Calculated properties

formula & space group & system & method & result \\
\hline
BF6InSr & P1 & two-dimensional structure, 1 layer & r2SCAN+rVV10 & conduction-band effective mass 0.66 mₑ \\
Ir7Si6Ti4 & Im-3m & Sc-on-Ti substitution, 1 in 8 & PET-OMAD-S (machine-learned potential) & substitution energy E_sub -0.86 eV \\
ordered Mg0.125Cd0.875Te & I-42m & In-on-Cd substitution (site 3 of 3), 1 in 14 & PET-OMat-S (machine-learned potential) & substitution energy E_sub 0.52 eV \\
1T-Se2Ti & P-3m1 & Y-on-Ti substitution, 1 in 9 & rVV10 & DOS within ~0.4 eV of E_F 0.295 states/eV per atom \\